With r2SCAN+D4, we obtain for orthorhombic CN2S2Cl2 (space group Fmm2) a formation enthalpy of 0.12 eV per atom.

Calculations on orthorhombic Mn3NaO6 (space group Cmmm) with r²SCAN yield a formation enthalpy of -1.94 eV per atom.

With r²SCAN, we obtain for triclinic Fe3Co6Ge3O16 (space group P1) a formation enthalpy of -1.48 eV per atom.

Calculations on rhombohedral ReP2O7 (space group R-3) with r²SCAN yield a formation enthalpy of -2.07 eV per atom.

Calculations on tetragonal HgK2GeSe4 (space group I-42m) with r2SCAN+rVV10 yield a formation enthalpy of -0.84 eV per atom.

With GGA-PBE, we obtain for LuAsO4 (space group Cmcm) a formation enthalpy of -2.25 eV per atom.

With r²SCAN, we obtain for PtZr2Se6 (space group R-3) (no spin) a formation enthalpy of -1.12 eV per atom.

Calculations on rhombohedral Ba2RbF5 (space group R3m) with HSE yield a formation enthalpy of -3.66 eV per atom.

Calculations on monoclinic NbScSe4 (space group P2/m) with r²SCAN yield a formation enthalpy of -1.27 eV per atom.

Calculations on tetragonal NiMg4O5 (space group I4/m) with r2SCAN+U yield a formation enthalpy of -2.69 eV per atom.

Calculations on TmMn2Ge2 (space group I4/mmm) with r²SCAN yield a formation enthalpy of -0.55 eV per atom.

Calculations on trigonal Al2NiS4 (space group P-3m1) with r2SCAN+rVV10 yield a formation enthalpy of -1.03 eV per atom.

With r2SCAN+rVV10, we obtain for monoclinic AcLuCl6 (space group C2) a formation enthalpy of -2.68 eV per atom.

Calculations on orthorhombic Bi2ZnMgBa (space group Pnma) with r2SCAN+D3 yield a formation enthalpy of -0.60 eV per atom.

With r²SCAN, we obtain for Ca2PtCu (space group Amm2) a formation enthalpy of -0.61 eV per atom.

Calculations on CaCuAs (space group P63/mmc) with r2SCAN+rVV10 yield a formation enthalpy of -0.95 eV per atom.

With vdW-DF3-opt2, we obtain for tetragonal Au4Mg2Ho (space group I4/mmm) a formation enthalpy of -0.70 eV per atom.

With r²SCAN, we obtain for hexagonal InTiB (space group P63/mmc) a formation enthalpy of -0.59 eV per atom.

Calculations on rhombohedral Y3LaP4 (space group R-3m) with r2SCAN+rVV10 yield a formation enthalpy of -1.85 eV per atom.

With r²SCAN, we obtain for triclinic Sr7Rb34S24 (space group P1) a formation enthalpy of -1.44 eV per atom.

Calculations on GeH4 (space group I-43m) with r2SCAN+D4 yield a formation enthalpy of 0.10 eV per atom.

Calculations on orthorhombic Al6Fe6Zr (space group Immm) with r²SCAN yield a formation enthalpy of -0.35 eV per atom.

With r2SCAN+rVV10, we obtain for Rb2BrCl (space group R-3m) a formation enthalpy of -2.13 eV per atom.

Calculations on trigonal Be2CaSb2 (space group P-3m1) with HSE yield a formation enthalpy of -0.38 eV per atom.